First-principles data

TaB2 (space group P6/mmm), O migration by the interstitial mechanism, at the highest saddle for diffusion within the (001) plane, O next to 2 B by r2SCAN (remark: the real crystal is probably full of vacancies, unlike this ideal one; rough, from a coarse k-mesh) → relaxation volume 12.5 Å³
MgO (space group Fm-3m), Li on Mg's site next to N on O's site, in its lowest form at each charge by DD-r2SCAN (remark: not checked against measurements) → relaxation volume (charge 0) 2.9 Å³
bromellite (BeO), interstitial Ge, in the most stable geometry along its diffusion pathway by r2SCAN (remark: a rival form or path lies close; not checked against measurements) → relaxation volume (charge 0) 25.5 Å³
corundum (Al₂O₃), C-on-Al substitution next to a C-on-O substitution, charge-state-specific ground-state geometry by DD-r2SCAN (remark: not checked against measurements) → relaxation volume (charge -3, Fermi level at the valence band top) 15.1 Å³, relaxation volume (charge -3, Fermi level at the conduction band bottom) -9.0 Å³, slope of the formation energy with tensile biaxial strain in the (001) plane (charge -3, Fermi level at the valence band top) -711 meV/%, slope of the formation energy with tensile strain under uniaxial stress along [100] (charge -3, Fermi level at the valence band top, minimum over orientations) -313 meV/%, slope of the formation energy with tensile strain under uniaxial stress along [100] (charge -3, Fermi level at the valence band top, maximum over orientations) -165 meV/%
rhombohedral perovskite LaAlO₃, Mg-on-Al substitution next to a Sr-on-La substitution, charge-state-specific ground-state geometry by HSE06 (remark: rough, as the host's stress is far from linear; not checked against measurements) → relaxation volume (charge 0) 12.4 Å³, slope of the formation energy with tensile biaxial strain in the (001) plane (charge 0) -293 meV/%, slope of the formation energy with tensile strain under uniaxial stress along [100] (charge 0, minimum over orientations) -88 meV/%, slope of the formation energy with tensile strain under uniaxial stress along [100] (charge 0, maximum over orientations) -33 meV/%
monoclinic ZrO2 (space group P21/c), Sc on Zr's site next to a vacancy of O, in its lowest form at each charge by DD-r2SCAN (remark: not checked against measurements) → relaxation volume (charge 0) -1.2 Å³
Ni2Al3 (space group P-3m1), S migration by the interstitial mechanism, at rest S takes a site of Ni and pushes that atom out, at the highest saddle for diffusion within the (001) plane, S next to 5 Ni and 4 Al, host Al displaced off the lattice sites by r2SCAN (remark: rough, from a coarse k-mesh) → relaxation volume 7.6 Å³
wurtzite AlN (space group P63mc), C on N's site next to Zn on Al's site, in its lowest form at each charge by r2SCAN (remark: the spin is unsure; not checked against measurements) → relaxation volume (charge 0) 6.4 Å³, slope of the formation energy with tensile biaxial strain in the (001) plane (charge 0) -226 meV/%, slope of the formation energy with tensile strain under uniaxial stress along [100] (charge 0) -81 meV/%
argutite (GeO₂), interstitial Fe, in the most stable geometry along its diffusion pathway by HSE06 (remark: not checked against measurements) → relaxation volume (charge +2, Fermi level at the valence band top) 13.8 Å³, relaxation volume (charge +2, Fermi level at the conduction band bottom) 30.8 Å³
CaF2 (space group Fm-3m), vacancy of F next to a vacancy of F, in its lowest form at each charge by HSE06 (remark: not checked against measurements) → relaxation volume (charge -1, Fermi level at the valence band top) 9.6 Å³, relaxation volume (charge -1, Fermi level at the conduction band bottom) -2.6 Å³
4H-SiC (space group P63mc), O on C's site next to Ti on Si's site, in its lowest form at each charge by r2SCAN (remark: not checked against measurements) → relaxation volume (charge +1, Fermi level at the valence band top) 3.9 Å³, relaxation volume (charge +1, Fermi level at the conduction band bottom) 4.2 Å³, slope of the formation energy with tensile biaxial strain in the (001) plane (charge +1, Fermi level at the valence band top) -213 meV/%, slope of the formation energy with tensile strain under uniaxial stress along [100] (charge +1, Fermi level at the valence band top, minimum over orientations) -99 meV/%, slope of the formation energy with tensile strain under uniaxial stress along [100] (charge +1, Fermi level at the valence band top, maximum over orientations) -58 meV/%
beta-Ga₂O₃, Fe-on-Ga substitution next to a Sn-on-Ga substitution, charge-state-specific ground-state geometry by r2SCAN (remark: not checked against measurements) → relaxation volume (charge 0) 10.8 Å³